DFT results

rhombohedral Ta2Ti2SrBa2NaO12 (R-3m) by r2SCAN -> plasma frequency along the a axis 2.12 eV, ωp (E ∥ b) 2.12 eV, plasma frequency ωp along c 0.38 eV
HgCdZn (P3m1) by r2SCAN+rVV10 -> plasma frequency along the a axis 8.81 eV, ωp (E ∥ b) 8.81 eV, plasma frequency ωp along c 9.10 eV, largest principal plasma frequency 9.10 eV
trigonal Ta2ScS6 (P-31m) by r2SCAN+rVV10 -> plasma frequency along the a axis 2.93 eV, ωp (E ∥ b) 2.93 eV, plasma frequency ωp along c 1.05 eV, largest principal plasma frequency 2.93 eV
tetragonal InBiSe2 (P4/mmm) by r2SCAN+rVV10 -> plasma frequency along the a axis 4.90 eV, ωp (E ∥ b) 4.90 eV, plasma frequency ωp along c 5.38 eV, largest principal plasma frequency 5.38 eV
Ba2ZnTaO6 (Fm-3m) by r2SCAN+rVV10 -> plasma frequency along the a axis 2.35 eV, ωp (E ∥ b) 2.35 eV, plasma frequency ωp along c 2.35 eV, largest principal plasma frequency 2.35 eV
orthorhombic Ga3In (Cmcm) by r2SCAN+rVV10 -> plasma frequency along the a axis 7.15 eV, ωp (E ∥ b) 6.72 eV, plasma frequency ωp along c 7.32 eV, largest principal plasma frequency 7.32 eV
orthorhombic PtRb4 (Cmcm) by r2SCAN+rVV10 -> plasma frequency along the a axis 2.91 eV, ωp (E ∥ b) 1.67 eV, plasma frequency ωp along c 3.22 eV, largest principal plasma frequency 3.22 eV
orthorhombic Hf2Si3 (Pmmn) by r2SCAN+rVV10 -> plasma frequency along the a axis 4.25 eV, ωp (E ∥ b) 4.53 eV, plasma frequency ωp along c 2.93 eV, largest principal plasma frequency 4.53 eV